| formula | space group | theory | remark | ΔEf [eV atom⁻¹] |
|---|---|---|---|---|
| tetragonal La₄OSn₂ | No. 139 | LDA | doubtful: it includes the strain energy of another functional's geometry | -1.36 |
| Co2AgCu2 | P3m1 | mBEEF | doubtful: it includes the strain energy of another functional's geometry | 0.16 |
| monoclinic CoCu₆Ni₄Rh₃ | No. 6 | GGA-PBEsol | - | 0.06 |
| orthorhombic FeNV₃ | No. 63 | GGA-PBEsol | - | -0.68 |
| monoclinic AlGaNSb | No. 9 | LDA | doubtful: it includes the strain energy of another functional's geometry | -0.40 |
| rhombohedral Co₂NiV | No. 166 | GGA-PBEsol | - | -0.25 |
| Sr2Mn2SnO8 | C2/m | GGA-PBEsol | - | -2.19 |
| rhombohedral C₇Si₅Ti₂ | No. 160 | r²SCAN | - | -0.27 |
| orthorhombic FrHPo | No. 38 | HSE | - | -0.55 |
| monoclinic CoMn₂Ni | No. 12 | GGA-PBEsol | - | -0.03 |
| orthorhombic Ag₇Cu | No. 65 | optPBE-vdW | doubtful: it includes the strain energy of another functional's geometry | 0.04 |
| ScCoCuIn | F-43m | HSE | doubtful: it includes the strain energy of another functional's geometry | -0.40 |
| orthorhombic Mg₅O₇Zn₂ | No. 71 | r²SCAN | - | -2.56 |
| hexagonal BaInPd | No. 189 | optB88-vdW | doubtful: it includes the strain energy of another functional's geometry | -0.70 |
| orthorhombic Cd₄S₃Se | No. 38 | GGA-PBEsol | - | -0.60 |
| SrCaMg8Ge6 | I4/mmm | HSE | doubtful: it includes the strain energy of another functional's geometry | -0.40 |
| MgCu2Zn4 | I4/mmm | PET-OMat-S (machine-learned potential) | - | -0.08 |
| trigonal CoNi₉Pt₂ | No. 164 | GGA-PBEsol | - | -0.03 |
| monoclinic GaIn₃O₂Y₈ | No. 6 | r²SCAN | - | -1.35 |
| rhombohedral CdO₃Pb | No. 148 | mBEEF | doubtful: it includes the strain energy of another functional's geometry | -1.11 |
| monoclinic Hg₂S₃Te₂Zn₃ | No. 8 | PET-OMat-S (machine-learned potential) | - | -0.42 |
| monoclinic Ag₅As₂NaS₈ | No. 6 | GGA-PBEsol | - | -0.19 |
| rhombohedral Ag₃FS₃Te | No. 160 | LDA | doubtful: it includes the strain energy of another functional's geometry | -0.30 |
| hexagonal Bi₂GaZr₆ | No. 189 | LDA | doubtful: it includes the strain energy of another functional's geometry | -0.50 |
| tetragonal AsO₈VY₂ | No. 119 | rSCAN | doubtful: it includes the strain energy of another functional's geometry | -3.01 |
| NaH3Si2O6 | Fdd2 | MACE-MPA-0 (machine-learned potential) | - | -2.21 |
| Ti3Nb2 | I4/mmm | HSE | doubtful: it includes the strain energy of another functional's geometry | 0.13 |
| monoclinic BiSb₃Se₄Te₂ | No. 8 | LDA | doubtful: it includes the strain energy of another functional's geometry | -0.19 |
| monoclinic Hf₄S₃Te₅ | No. 8 | TM | doubtful: it includes the strain energy of another functional's geometry | -1.14 |
| monoclinic Ge₃Nb₄Pd₄Si | No. 6 | PET-OMat-S (machine-learned potential) | - | -0.56 |
| cubic InMg₃O | No. 221 | r2SCAN+D3(BJ) | - | -1.10 |
| TaNb3C5 | Cm | r²SCAN | - | -0.20 |